DFT results

* H-covered AlN(0001) surface, neutral Sb atom on N's site, one top atom in four left bare, the rest capped with H, 1.00 nm² cell: rev-vdW-DF2//r2SCAN+rVV10 (remark: r2SCAN+rVV10 missed its lab check; includes a rearrangement of the surface) segregation energy from the sixth atomic layer to the fourth atomic layer (negative if favourable) -0.89 eV